Simulation summary

atomic boron overlayer on the cobalt (0001) surface, surface cell area 0.85 nm² by optB88-vdW//rev-vdW-DF2 (remark: not checked against measurements; lies above a mixture of thinner and denser layers in rev-vdW-DF2) → mean energy of formation per adsorbate from BH₃(g) and H₂(g) at 4.7 per nm² -0.77 eV, mean energy of formation per adsorbate from BH₃(g) and H₂(g) at 7.1 per nm² -0.91 eV